Relaxed structures from a DFT study of these cases:
- an S vacancy with added F near the interface of h-BN on monolayer MoS2
- an S vacancy near the interface of h-BN on monolayer MoS2

They can include metastable forms and reference structures, such as a clean host or a free molecule. Learned potentials proposed many of the starting structures, and made any amorphous part.

A periodic cell (B126Mo26N126S51, charge -4), relaxed in r2SCAN+rVV10:
329
Lattice="11.4384 0 0 0 19.8119 0 0 0 16.3476" pbc="T T T"
S 1.7 1.084 1.446
S 10.014 1.835 1.412
S 4.746 0.336 1.518
S 6.898 2.629 1.457
S 3.842 3.381 1.502
S 0.714 4.112 1.507
S 9.097 4.917 1.475
S 6.001 5.687 1.508
S 2.914 6.418 1.536
S 0.325 15.568 1.544
S 8.682 16.342 1.53
S 5.617 17.118 1.541
S 2.539 17.856 1.527
S 10.894 18.581 1.456
S 7.819 19.423 1.501
S 11.292 7.171 1.557
S 8.225 7.945 1.552
S 5.124 8.715 1.555
S 2.053 9.472 1.569
S 10.425 10.231 1.571
S 7.346 10.995 1.571
S 4.264 11.767 1.572
S 1.192 12.529 1.573
S 9.556 13.287 1.563
S 6.477 14.054 1.565
S 3.402 14.822 1.562
Mo 11.358 0.574 2.91
Mo 8.28 1.486 2.989
Mo 2.078 2.833 3.035
Mo 10.294 3.568 3
Mo 7.335 4.396 3.03
Mo 9.153 18.143 3.045
Mo 5.181 2.123 3.057
Mo 4.258 5.154 3.068
Mo 1.161 5.875 3.079
Mo 9.528 6.639 3.088
Mo 6.449 7.436 3.087
Mo 3.369 8.184 3.104
Mo 0.297 8.943 3.111
Mo 8.664 9.716 3.114
Mo 5.578 10.486 3.114
Mo 2.508 11.254 3.119
Mo 10.87 12.02 3.117
Mo 7.799 12.784 3.114
Mo 4.714 13.554 3.115
Mo 1.64 14.323 3.111
Mo 9.995 15.084 3.095
Mo 6.933 15.85 3.096
Mo 3.853 16.611 3.095
Mo 0.761 17.368 3.066
Mo 6.072 18.91 3.07
Mo 2.975 19.651 3.054
S 4.737 0.357 4.617
S 1.565 1.098 4.578
S 6.979 2.646 4.617
S 3.825 3.365 4.604
S 0.643 4.021 4.565
S 9.072 4.805 4.626
S 6.022 5.641 4.612
S 2.92 6.382 4.637
S 11.289 7.136 4.641
S 8.215 7.914 4.646
S 0.311 15.612 4.644
S 8.694 16.392 4.626
S 5.626 17.142 4.64
S 2.519 17.89 4.62
S 10.879 18.734 4.578
S 7.889 19.512 4.567
S 5.133 8.69 4.65
S 2.056 9.456 4.657
S 10.425 10.223 4.66
S 7.346 10.993 4.659
S 4.267 11.767 4.663
S 1.191 12.537 4.662
S 9.557 13.307 4.656
S 6.484 14.074 4.655
S 3.401 14.842 4.656
N 6.303 0.444 7.916
B 9.027 1.387 7.938
B 6.575 1.859 7.914
B 4.123 2.331 7.949
N 7.938 2.33 7.944
N 5.485 2.802 7.932
B 8.21 3.745 7.938
B 5.758 4.217 7.918
N 7.12 4.689 7.931
N 4.667 5.161 7.935
B 7.392 6.104 7.931
B 4.941 6.576 7.936
N 6.303 7.049 7.949
B 0.038 7.518 7.948
B 1.673 16.01 7.941
B 10.66 16.482 7.935
N 0.584 16.954 7.945
B 8.209 16.953 7.936
B 5.758 17.425 7.928
N 9.571 17.425 7.944
B 3.306 17.898 7.937
N 7.12 17.896 7.926
N 4.668 18.369 7.931
B 9.845 18.841 7.943
B 7.393 19.312 7.91
B 4.941 19.785 7.917
N 8.755 19.784 7.946
B 2.489 0.446 7.972
B 0.04 0.916 7.977
N 3.851 0.916 7.962
N 1.4 1.388 8.015
N 10.389 1.859 7.961
B 1.672 2.802 8.001
N 3.033 3.274 7.991
B 10.661 3.274 7.978
N 0.583 3.745 8.02
N 9.571 4.216 7.981
B 3.305 4.688 7.957
B 0.855 5.159 7.984
N 2.216 5.632 7.979
B 9.843 5.631 7.961
N 11.204 6.103 7.979
N 8.754 6.576 7.956
B 2.489 7.046 7.952
N 3.852 7.52 7.964
N 1.4 7.991 7.958
B 9.025 7.991 7.96
B 6.575 8.463 7.988
N 10.387 8.463 7.961
B 4.125 8.935 7.993
N 7.936 8.936 8.006
B 1.673 9.406 7.963
N 5.486 9.407 8.037
N 3.035 9.878 8.01
B 10.659 9.878 7.966
N 0.583 10.35 7.972
B 8.208 10.351 8.029
N 9.569 10.822 8.014
B 3.308 11.293 8.03
B 0.856 11.765 7.974
N 2.218 12.236 8.012
B 9.841 12.237 8
N 11.204 12.708 7.98
N 8.752 13.18 8.037
B 2.49 13.651 7.992
B 0.038 14.123 7.952
N 3.852 14.122 8.031
N 1.401 14.594 7.959
B 9.024 14.595 7.983
B 6.574 15.066 8.007
N 10.387 15.066 7.955
B 4.124 15.537 7.979
N 7.935 15.537 7.986
N 5.485 16.009 7.984
N 3.035 16.481 7.956
B 0.856 18.37 7.955
N 2.217 18.842 7.969
N 11.206 19.313 7.981
B 5.758 10.821 8.069
N 7.119 11.293 8.089
N 4.669 11.764 8.088
B 7.391 12.708 8.065
B 4.941 13.179 8.063
N 6.302 13.651 8.077
N 2.488 0.441 11.219
B 6.301 0.441 11.22
N 0.037 0.913 11.208
B 3.85 0.913 11.221
B 1.399 1.384 11.213
N 9.024 1.384 11.206
N 6.573 1.856 11.216
B 10.386 1.856 11.209
N 4.122 2.328 11.221
B 7.935 2.328 11.213
N 1.671 2.8 11.216
B 5.484 2.799 11.222
B 3.033 3.271 11.223
N 10.658 3.271 11.211
B 0.582 3.743 11.219
N 8.207 3.743 11.219
N 5.756 4.215 11.229
B 9.569 4.214 11.221
N 3.305 4.687 11.233
B 7.118 4.686 11.23
N 0.854 5.159 11.232
B 4.667 5.158 11.238
B 2.216 5.63 11.24
N 9.841 5.63 11.235
N 7.39 6.101 11.243
B 11.203 6.101 11.241
N 4.939 6.573 11.25
B 8.752 6.573 11.246
B 3.033 16.48 11.25
N 10.659 16.479 11.246
B 0.582 16.951 11.242
N 8.207 16.951 11.242
N 5.756 17.423 11.242
B 9.569 17.423 11.236
N 3.305 17.894 11.237
B 7.118 17.895 11.235
N 0.854 18.366 11.227
B 4.667 18.366 11.234
B 2.216 18.838 11.227
N 9.841 18.838 11.22
N 7.39 19.309 11.221
B 11.203 19.31 11.217
N 4.939 19.781 11.224
B 8.752 19.781 11.214
N 2.488 7.045 11.254
B 6.301 7.045 11.253
N 0.037 7.517 11.256
B 3.85 7.517 11.258
B 1.399 7.988 11.261
N 9.025 7.988 11.26
N 6.574 8.46 11.264
B 10.386 8.46 11.264
N 4.122 8.932 11.268
B 7.935 8.931 11.267
N 1.671 9.404 11.271
B 5.484 9.403 11.27
B 3.033 9.875 11.273
N 10.659 9.875 11.273
B 0.582 10.347 11.274
N 8.208 10.347 11.274
N 5.756 10.819 11.276
B 9.569 10.819 11.275
N 3.305 11.29 11.277
B 7.118 11.29 11.275
N 0.854 11.762 11.277
B 4.667 11.762 11.276
B 2.216 12.234 11.276
N 9.842 12.234 11.275
N 7.391 12.706 11.275
B 11.203 12.706 11.274
N 4.939 13.178 11.274
B 8.752 13.178 11.272
N 2.488 13.649 11.272
B 6.301 13.649 11.271
N 0.037 14.121 11.268
B 3.85 14.121 11.269
B 1.399 14.593 11.265
N 9.025 14.593 11.264
N 6.574 15.065 11.262
B 10.386 15.065 11.259
N 4.122 15.536 11.259
B 7.935 15.537 11.256
N 1.671 16.008 11.253
B 5.484 16.008 11.255
B 0.034 0.91 14.41
N 1.396 1.381 14.396
N 10.384 1.852 14.38
B 1.667 2.795 14.427
B 10.656 3.266 14.421
N 0.578 3.739 14.411
N 11.201 19.306 14.443
B 2.484 0.439 14.469
N 6.298 0.437 14.525
N 3.846 0.91 14.486
B 9.024 1.381 14.452
B 6.572 1.852 14.518
B 4.118 2.324 14.497
N 7.933 2.323 14.472
N 5.48 2.795 14.511
N 3.028 3.267 14.459
B 8.206 3.737 14.498
B 5.753 4.209 14.541
N 9.567 4.209 14.457
B 3.301 4.681 14.515
N 7.116 4.681 14.532
B 0.85 5.151 14.492
N 4.663 5.153 14.541
N 2.212 5.624 14.512
B 9.838 5.623 14.518
N 11.2 6.095 14.518
N 8.749 6.568 14.541
B 6.571 8.456 14.537
B 4.12 8.927 14.545
N 7.932 8.929 14.528
N 5.482 9.4 14.503
N 3.031 9.871 14.542
B 8.204 10.344 14.522
B 5.754 10.815 14.486
N 9.565 10.815 14.542
B 3.304 11.286 14.53
N 7.115 11.287 14.469
N 4.664 11.757 14.473
N 2.214 12.229 14.547
B 7.386 12.701 14.488
B 4.936 13.172 14.489
N 8.748 13.173 14.513
N 6.297 13.644 14.469
N 3.847 14.115 14.512
B 9.02 14.589 14.546
B 6.569 15.059 14.516
B 4.119 15.531 14.541
N 7.931 15.531 14.525
N 5.48 16.002 14.526
N 3.03 16.475 14.55
N 0.579 16.948 14.546
B 8.204 16.948 14.546
N 9.566 17.419 14.527
B 3.301 17.892 14.546
N 7.115 17.89 14.54
B 0.851 18.364 14.505
N 4.663 18.363 14.544
N 2.213 18.835 14.494
B 9.84 18.835 14.493
B 7.389 19.307 14.534
B 4.936 19.779 14.537
N 8.751 19.778 14.473
B 7.388 6.096 14.555
B 4.936 6.568 14.563
B 2.485 7.038 14.563
N 6.299 7.041 14.552
B 0.034 7.51 14.574
N 3.847 7.512 14.555
N 1.396 7.983 14.574
B 9.021 7.983 14.562
N 10.383 8.456 14.573
B 1.669 9.398 14.585
B 10.655 9.871 14.584
N 0.579 10.343 14.584
B 0.852 11.758 14.584
B 9.837 12.23 14.555
N 11.199 12.701 14.576
B 2.486 13.644 14.555
B 0.034 14.117 14.587
N 1.396 14.588 14.575
N 10.382 15.06 14.569
B 1.668 16.005 14.57
B 10.655 16.477 14.561
B 5.753 17.419 14.556

A periodic cell (B126Mo26N126S51, charge -4), relaxed in r2SCAN+rVV10:
329
Lattice="11.4384 0 0 0 19.8119 0 0 0 16.3476" pbc="T T T"
S 1.971 1.121 1.45
S 10.289 1.871 1.414
S 5.016 0.374 1.521
S 7.169 2.667 1.457
S 4.113 3.418 1.505
S 0.989 4.149 1.508
S 9.372 4.954 1.477
S 6.274 5.724 1.51
S 3.187 6.453 1.538
S 0.596 15.606 1.548
S 8.953 16.377 1.533
S 5.889 17.155 1.544
S 2.811 17.894 1.531
S 11.167 18.617 1.46
S 8.091 19.458 1.503
S 0.127 7.208 1.558
S 8.498 7.982 1.554
S 5.398 8.751 1.557
S 2.326 9.509 1.571
S 10.697 10.269 1.574
S 7.62 11.033 1.573
S 4.539 11.804 1.575
S 1.464 12.566 1.576
S 9.827 13.324 1.566
S 6.751 14.091 1.568
S 3.676 14.859 1.565
Mo 0.192 0.612 2.916
Mo 8.551 1.522 2.989
Mo 2.35 2.87 3.037
Mo 10.57 3.604 3.002
Mo 7.608 4.432 3.031
Mo 9.425 18.179 3.048
Mo 5.452 2.161 3.059
Mo 4.53 5.19 3.069
Mo 1.434 5.911 3.081
Mo 9.803 6.676 3.09
Mo 6.722 7.473 3.089
Mo 3.642 8.22 3.106
Mo 0.569 8.98 3.113
Mo 8.937 9.753 3.116
Mo 5.853 10.522 3.116
Mo 2.781 11.291 3.122
Mo 11.141 12.058 3.12
Mo 8.072 12.821 3.116
Mo 4.989 13.591 3.118
Mo 1.912 14.36 3.115
Mo 10.266 15.121 3.098
Mo 7.205 15.887 3.099
Mo 4.126 16.648 3.098
Mo 1.033 17.405 3.069
Mo 6.343 18.947 3.073
Mo 3.247 19.689 3.058
S 5.007 0.396 4.62
S 1.838 1.136 4.582
S 7.251 2.683 4.619
S 4.096 3.402 4.606
S 0.918 4.059 4.568
S 9.347 4.843 4.627
S 6.294 5.677 4.613
S 3.192 6.418 4.639
S 0.124 7.173 4.643
S 8.489 7.951 4.647
S 0.583 15.648 4.647
S 8.965 16.427 4.63
S 5.898 17.179 4.643
S 2.792 17.929 4.623
S 11.152 18.77 4.582
S 8.162 19.549 4.569
S 5.407 8.725 4.652
S 2.329 9.492 4.659
S 10.696 10.261 4.662
S 7.62 11.031 4.661
S 4.543 11.804 4.666
S 1.463 12.575 4.665
S 9.829 13.344 4.659
S 6.758 14.11 4.658
S 3.676 14.879 4.659
B 2.402 0.433 7.949
N 6.217 0.431 7.946
N 3.764 0.903 7.937
B 6.489 1.846 7.942
B 4.036 2.318 7.923
N 5.399 2.789 7.931
N 2.946 3.261 7.947
B 5.671 4.204 7.92
B 3.219 4.676 7.925
N 4.581 5.149 7.922
N 2.129 5.62 7.948
B 7.305 6.091 7.943
B 4.854 6.564 7.94
B 11.39 7.505 7.944
N 10.3 15.054 7.949
B 10.573 16.47 7.946
B 8.122 16.941 7.949
B 5.671 17.412 7.933
B 3.219 17.885 7.93
N 4.582 18.356 7.928
B 4.854 19.772 7.918
B 11.39 0.903 7.982
N 1.312 1.375 7.992
B 8.939 1.374 7.978
N 10.301 1.846 7.979
N 7.85 2.317 7.987
B 1.584 2.79 7.967
B 10.573 3.261 7.981
N 0.495 3.733 7.995
B 8.122 3.732 7.966
N 9.483 4.204 7.996
N 7.033 4.676 7.95
B 0.767 5.146 7.958
B 9.755 5.618 7.961
N 11.117 6.09 7.965
N 8.666 6.563 7.961
B 2.403 7.035 7.95
N 6.215 7.036 7.961
N 3.765 7.508 7.976
N 1.314 7.979 7.968
B 8.938 7.978 7.953
B 6.487 8.451 7.994
N 10.3 8.45 7.955
B 4.037 8.922 8.021
N 7.848 8.923 7.997
B 1.587 9.393 7.993
B 10.573 9.865 7.963
N 0.497 10.337 7.995
B 8.12 10.338 8.007
N 9.482 10.809 7.99
B 0.769 11.751 7.999
B 9.755 12.224 7.977
B 7.303 12.695 8.032
N 11.118 12.694 7.98
N 8.665 13.167 7.996
B 2.403 13.638 8.019
N 3.764 14.109 8.046
B 11.39 14.11 7.957
N 1.314 14.581 7.981
B 8.938 14.582 7.959
B 6.487 15.053 7.988
B 4.036 15.524 7.981
N 7.848 15.525 7.968
B 1.585 15.997 7.954
N 5.398 15.996 7.976
N 2.947 16.468 7.96
N 0.497 16.941 7.96
N 9.484 17.413 7.968
N 7.033 17.884 7.952
B 0.768 18.358 7.962
N 2.13 18.829 7.958
B 9.757 18.829 7.978
B 7.307 19.3 7.951
N 11.118 19.3 8
N 8.668 19.771 7.995
N 5.398 9.394 8.055
N 2.948 9.865 8.054
B 5.67 10.809 8.074
B 3.22 11.28 8.068
N 7.031 11.281 8.065
N 4.581 11.752 8.108
N 2.131 12.223 8.053
B 4.853 13.166 8.066
N 6.214 13.638 8.053
N 2.404 0.429 11.222
B 6.216 0.43 11.224
B 3.765 0.901 11.224
N 11.391 0.901 11.211
B 1.314 1.373 11.216
N 8.94 1.373 11.21
N 6.488 1.845 11.22
B 10.302 1.845 11.212
N 4.038 2.316 11.223
B 7.85 2.316 11.216
N 1.587 2.788 11.218
B 5.399 2.788 11.224
B 2.948 3.26 11.225
N 10.574 3.26 11.213
B 0.497 3.732 11.22
N 8.123 3.732 11.222
N 5.672 4.203 11.231
B 9.485 4.203 11.223
N 3.221 4.675 11.234
B 7.034 4.675 11.232
N 0.77 5.147 11.233
B 4.582 5.146 11.239
B 2.131 5.618 11.241
N 9.757 5.619 11.237
N 7.306 6.09 11.245
B 11.119 6.09 11.242
B 8.668 6.562 11.248
B 0.497 16.94 11.246
N 8.123 16.94 11.248
N 5.672 17.411 11.247
B 9.485 17.412 11.241
N 3.221 17.883 11.241
B 7.034 17.884 11.24
N 0.77 18.354 11.231
B 4.582 18.355 11.239
B 2.131 18.827 11.231
N 9.757 18.826 11.225
N 7.306 19.298 11.226
B 11.119 19.298 11.221
N 4.855 19.77 11.228
B 8.667 19.77 11.22
N 4.855 6.562 11.251
N 2.404 7.034 11.255
B 6.217 7.033 11.254
B 3.765 7.505 11.259
N 11.391 7.505 11.258
B 1.314 7.977 11.262
N 8.94 7.977 11.262
N 6.489 8.448 11.266
B 10.302 8.448 11.265
N 4.038 8.92 11.27
B 7.851 8.92 11.269
N 1.587 9.392 11.273
B 5.4 9.392 11.272
B 2.948 9.864 11.275
N 10.574 9.864 11.275
B 0.497 10.336 11.277
N 8.123 10.336 11.277
N 5.672 10.807 11.278
B 9.485 10.807 11.278
N 3.221 11.279 11.28
B 7.034 11.279 11.278
N 0.769 11.751 11.28
B 4.583 11.751 11.279
B 2.132 12.223 11.279
N 9.757 12.223 11.279
N 7.306 12.694 11.278
B 11.119 12.694 11.278
N 4.855 13.166 11.278
B 8.668 13.166 11.276
N 2.404 13.638 11.276
B 6.217 13.638 11.275
B 3.766 14.11 11.273
N 11.391 14.109 11.272
B 1.315 14.581 11.269
N 8.94 14.581 11.269
N 6.489 15.053 11.267
B 10.302 15.053 11.264
N 4.038 15.525 11.264
B 7.851 15.525 11.262
N 1.587 15.996 11.257
B 5.4 15.997 11.259
B 2.949 16.468 11.254
N 10.574 16.468 11.251
B 11.392 0.9 14.413
N 1.315 1.371 14.428
B 8.943 1.371 14.418
N 10.303 1.842 14.366
N 7.853 2.313 14.438
B 10.575 3.256 14.423
N 0.497 3.729 14.44
N 9.486 4.199 14.448
N 11.12 19.297 14.435
N 8.67 19.768 14.436
B 2.403 0.43 14.498
N 6.219 0.427 14.507
N 3.766 0.899 14.513
B 6.492 1.842 14.5
B 4.038 2.314 14.525
B 1.586 2.786 14.466
N 5.401 2.785 14.519
N 2.948 3.257 14.504
B 8.125 3.727 14.477
B 5.674 4.199 14.544
B 3.221 4.671 14.546
N 7.036 4.671 14.519
B 0.77 5.141 14.517
N 2.131 5.615 14.538
B 9.757 5.613 14.522
B 7.307 6.086 14.548
N 11.119 6.086 14.532
N 8.668 6.559 14.542
N 6.218 7.032 14.542
N 3.767 7.504 14.541
B 6.49 8.447 14.534
B 4.04 8.918 14.518
N 7.851 8.919 14.542
N 5.401 9.391 14.489
N 2.95 9.861 14.503
B 8.123 10.334 14.549
B 5.672 10.805 14.486
B 3.222 11.276 14.496
N 7.034 11.277 14.498
N 4.583 11.748 14.459
N 2.133 12.219 14.514
B 7.305 12.692 14.527
B 4.855 13.163 14.493
B 2.405 13.635 14.534
N 6.216 13.635 14.501
N 3.766 14.106 14.504
B 6.489 15.05 14.546
B 4.038 15.522 14.547
N 5.4 15.993 14.545
N 0.498 16.939 14.54
N 9.486 17.411 14.521
N 7.035 17.881 14.535
B 0.77 18.355 14.508
N 2.132 18.826 14.511
B 9.759 18.826 14.472
B 7.309 19.297 14.508
B 4.857 19.769 14.544
N 4.583 5.144 14.556
B 4.856 6.559 14.559
B 2.405 7.03 14.562
B 11.392 7.501 14.578
N 1.316 7.974 14.563
B 8.94 7.974 14.573
N 10.303 8.446 14.582
B 1.589 9.389 14.557
B 10.575 9.861 14.591
N 0.499 10.333 14.566
N 9.485 10.805 14.571
B 0.772 11.748 14.565
B 9.757 12.22 14.585
N 11.12 12.691 14.581
N 8.667 13.164 14.561
B 11.392 14.107 14.588
N 1.316 14.578 14.559
B 8.94 14.58 14.581
N 10.303 15.051 14.585
N 7.851 15.522 14.558
B 1.587 15.995 14.564
N 2.949 16.465 14.552
B 10.575 16.468 14.562
B 8.125 16.939 14.553
B 5.673 17.41 14.564
B 3.221 17.883 14.558
N 4.583 18.353 14.555

A periodic cell (B126Mo26N126S51, charge -3, net moment 1 μB), relaxed in r2SCAN+rVV10:
329
Lattice="11.4384 0 0 0 19.8119 0 0 0 16.3476" pbc="T T T"
S 10.228 1.851 1.43
S 4.948 0.33 1.519
S 1.889 1.093 1.472
S 7.135 2.625 1.466
S 4.08 3.38 1.505
S 1.009 4.144 1.473
S 9.337 4.913 1.475
S 6.26 5.669 1.518
S 3.182 6.423 1.532
S 0.103 7.179 1.542
S 8.463 7.943 1.545
S 8.898 16.323 1.536
S 5.82 17.098 1.542
S 2.742 17.859 1.539
S 11.101 18.599 1.482
S 8.013 19.364 1.477
S 5.376 8.707 1.554
S 2.297 9.47 1.562
S 10.659 10.229 1.565
S 7.581 10.99 1.567
S 4.498 11.76 1.569
S 1.418 12.526 1.57
S 9.781 13.28 1.563
S 6.7 14.044 1.562
S 3.619 14.816 1.563
S 0.54 15.573 1.551
Mo 0.097 0.6 2.97
Mo 8.484 1.354 2.966
Mo 2.309 2.865 3.043
Mo 10.665 3.609 2.968
Mo 7.593 4.38 3.044
Mo 5.403 2.113 3.055
Mo 4.508 5.146 3.072
Mo 1.422 5.89 3.073
Mo 9.781 6.648 3.077
Mo 6.7 7.425 3.091
Mo 3.619 8.185 3.102
Mo 0.539 8.946 3.106
Mo 8.902 9.71 3.111
Mo 5.818 10.479 3.114
Mo 2.738 11.248 3.117
Mo 11.098 12.012 3.116
Mo 8.023 12.777 3.115
Mo 4.94 13.547 3.116
Mo 1.857 14.316 3.114
Mo 10.217 15.071 3.102
Mo 7.144 15.835 3.098
Mo 4.062 16.604 3.1
Mo 0.971 17.371 3.081
Mo 9.342 18.129 3.055
Mo 6.275 18.889 3.071
Mo 3.179 19.651 3.066
S 4.947 0.351 4.619
S 1.789 1.118 4.592
S 7.225 2.594 4.588
S 4.07 3.363 4.611
S 0.932 4.061 4.593
S 9.368 4.799 4.595
S 6.276 5.63 4.62
S 3.176 6.388 4.638
S 0.099 7.145 4.636
S 8.465 7.908 4.646
S 8.905 16.368 4.634
S 5.834 17.127 4.644
S 2.731 17.89 4.634
S 11.074 18.717 4.601
S 8.081 19.455 4.596
S 5.381 8.684 4.654
S 2.297 9.453 4.658
S 10.66 10.218 4.66
S 7.583 10.985 4.661
S 4.5 11.759 4.665
S 1.417 12.529 4.664
S 9.782 13.294 4.661
S 6.706 14.061 4.66
S 3.62 14.832 4.66
S 0.531 15.605 4.652
N 6.231 0.442 7.943
N 3.778 0.914 7.945
B 6.503 1.857 7.941
B 4.051 2.329 7.932
N 5.413 2.8 7.931
B 5.686 4.215 7.921
B 3.233 4.687 7.933
N 7.047 4.687 7.946
N 4.595 5.16 7.922
B 7.319 6.102 7.942
B 4.868 6.575 7.938
B 11.404 7.516 7.95
N 10.315 15.065 7.949
B 10.587 16.481 7.947
B 5.685 17.423 7.943
B 3.233 17.896 7.943
N 4.596 18.367 7.936
B 7.321 19.311 7.949
B 4.868 19.783 7.926
B 2.416 0.444 7.962
B 11.405 0.914 7.988
N 1.327 1.386 8.001
B 8.954 1.385 7.976
N 10.315 1.857 7.981
N 7.865 2.328 7.981
B 1.599 2.801 7.979
N 2.96 3.273 7.955
B 10.587 3.272 7.988
N 0.51 3.744 8.003
B 8.137 3.743 7.966
N 9.498 4.215 7.997
B 0.782 5.158 7.968
N 2.144 5.631 7.954
B 9.77 5.629 7.966
N 11.131 6.102 7.97
N 8.681 6.574 7.96
B 2.417 7.046 7.953
N 6.23 7.047 7.955
N 3.779 7.519 7.97
N 1.328 7.99 7.966
B 8.952 7.989 7.956
B 6.502 8.462 7.99
N 10.314 8.461 7.956
B 4.051 8.933 8.014
N 7.863 8.934 7.993
B 1.601 9.404 7.989
N 5.413 9.405 8.046
N 2.962 9.876 8.043
B 10.587 9.876 7.965
N 0.511 10.348 7.99
B 8.135 10.349 8.009
N 9.497 10.82 7.991
B 0.784 11.763 7.997
N 2.145 12.234 8.047
B 9.769 12.235 7.982
B 7.318 12.707 8.041
N 11.132 12.706 7.979
N 8.679 13.178 8.003
B 2.417 13.649 8.022
B 11.404 14.121 7.96
N 1.328 14.592 7.981
B 8.952 14.593 7.967
B 6.501 15.064 8.001
B 4.05 15.536 7.993
N 7.863 15.536 7.975
B 1.6 16.008 7.96
N 5.412 16.007 7.987
N 2.962 16.479 7.968
N 0.511 16.952 7.959
B 8.136 16.952 7.952
N 9.499 17.424 7.963
N 7.047 17.895 7.952
B 0.783 18.369 7.967
N 2.144 18.84 7.966
B 9.771 18.84 7.975
N 11.133 19.311 8
N 8.682 19.782 7.988
B 5.685 10.82 8.071
B 3.235 11.291 8.063
N 7.046 11.292 8.066
N 4.596 11.763 8.103
B 4.867 13.178 8.072
N 6.228 13.649 8.062
N 3.778 14.12 8.051
N 2.417 0.442 11.226
B 6.229 0.443 11.226
B 3.778 0.914 11.227
N 11.404 0.914 11.215
B 1.327 1.386 11.219
N 8.953 1.386 11.213
N 6.501 1.858 11.221
B 10.315 1.858 11.214
N 4.051 2.329 11.225
B 7.863 2.329 11.217
N 1.6 2.801 11.22
B 5.412 2.801 11.226
B 2.961 3.273 11.226
N 10.587 3.273 11.214
B 0.51 3.744 11.221
N 8.136 3.745 11.222
N 5.685 4.216 11.231
B 9.498 4.216 11.223
N 3.234 4.688 11.234
B 7.047 4.688 11.232
N 0.783 5.16 11.232
B 4.595 5.159 11.238
B 2.144 5.631 11.24
N 9.77 5.632 11.235
N 7.319 6.103 11.243
B 11.132 6.103 11.24
N 4.868 6.575 11.25
B 8.681 6.574 11.245
B 0.51 16.953 11.25
N 8.136 16.953 11.25
N 5.685 17.424 11.249
B 9.498 17.425 11.244
N 3.234 17.896 11.245
B 7.046 17.897 11.242
N 0.783 18.367 11.236
B 4.596 18.368 11.241
B 2.144 18.84 11.235
N 9.77 18.839 11.229
N 7.319 19.311 11.229
B 11.132 19.311 11.225
N 4.868 19.783 11.231
B 8.681 19.783 11.222
N 2.417 7.047 11.252
B 6.23 7.046 11.252
B 3.779 7.518 11.257
N 11.404 7.519 11.255
B 1.327 7.99 11.259
N 8.953 7.99 11.259
N 6.502 8.461 11.264
B 10.315 8.461 11.262
N 4.051 8.933 11.268
B 7.864 8.933 11.266
N 1.599 9.405 11.27
B 5.413 9.405 11.27
B 2.961 9.877 11.273
N 10.587 9.877 11.272
B 0.51 10.349 11.274
N 8.136 10.349 11.274
N 5.685 10.82 11.276
B 9.498 10.82 11.275
N 3.234 11.292 11.278
B 7.047 11.292 11.276
N 0.782 11.764 11.278
B 4.596 11.764 11.277
B 2.144 12.236 11.278
N 9.77 12.236 11.277
N 7.319 12.707 11.277
B 11.132 12.707 11.276
N 4.868 13.179 11.277
B 8.681 13.179 11.275
N 2.417 13.651 11.275
B 6.23 13.651 11.274
B 3.779 14.123 11.273
N 11.404 14.122 11.272
B 1.327 14.594 11.27
N 8.953 14.594 11.269
N 6.502 15.066 11.267
B 10.315 15.066 11.265
N 4.051 15.538 11.265
B 7.864 15.538 11.262
N 1.6 16.009 11.26
B 5.413 16.01 11.261
B 2.962 16.481 11.257
N 10.587 16.481 11.253
B 11.402 0.915 14.419
N 1.325 1.387 14.429
B 8.953 1.386 14.426
N 10.313 1.857 14.374
N 7.863 2.328 14.445
B 10.585 3.271 14.418
N 0.508 3.744 14.433
N 9.496 4.215 14.443
N 11.131 19.312 14.448
B 2.414 0.445 14.496
N 6.229 0.443 14.513
N 3.776 0.915 14.513
B 6.502 1.858 14.503
B 4.049 2.33 14.521
B 1.597 2.801 14.458
N 5.411 2.8 14.52
N 2.958 3.273 14.499
B 8.135 3.743 14.475
B 5.684 4.215 14.543
B 3.231 4.686 14.538
N 7.046 4.686 14.519
B 0.78 5.157 14.503
N 2.142 5.63 14.53
B 9.768 5.628 14.51
B 7.318 6.101 14.545
N 11.13 6.101 14.519
N 8.679 6.574 14.535
N 6.228 7.047 14.548
N 3.778 7.519 14.544
B 6.5 8.462 14.535
B 4.05 8.933 14.521
N 7.862 8.934 14.539
N 5.411 9.406 14.495
N 2.961 9.877 14.507
B 8.133 10.349 14.541
B 5.683 10.82 14.483
B 3.233 11.291 14.496
N 7.044 11.293 14.493
N 4.594 11.763 14.459
N 2.144 12.234 14.515
B 7.316 12.707 14.516
B 4.866 13.178 14.485
B 2.416 13.65 14.531
N 6.227 13.65 14.491
N 3.777 14.121 14.499
B 6.499 15.065 14.533
B 4.049 15.537 14.537
N 5.41 16.008 14.534
N 2.96 16.48 14.55
N 0.509 16.954 14.549
N 9.496 17.426 14.531
N 7.045 17.896 14.535
B 0.78 18.37 14.513
N 2.142 18.841 14.513
B 9.769 18.841 14.483
B 7.319 19.312 14.512
B 4.867 19.784 14.541
N 8.68 19.783 14.45
N 4.594 5.159 14.556
B 4.867 6.574 14.559
B 2.415 7.045 14.555
B 11.402 7.516 14.565
N 1.326 7.989 14.557
B 8.951 7.989 14.563
N 10.313 8.461 14.573
B 1.599 9.404 14.553
B 10.585 9.876 14.582
N 0.51 10.348 14.564
N 9.495 10.82 14.564
B 0.782 11.763 14.562
B 9.768 12.235 14.576
N 11.13 12.707 14.579
N 8.677 13.179 14.552
B 11.403 14.122 14.586
N 1.326 14.593 14.562
B 8.95 14.594 14.573
N 10.313 15.066 14.586
N 7.861 15.537 14.551
B 1.598 16.01 14.564
B 10.585 16.483 14.566
B 8.135 16.954 14.551
B 5.683 17.425 14.555
B 3.231 17.897 14.553
N 4.594 18.368 14.552
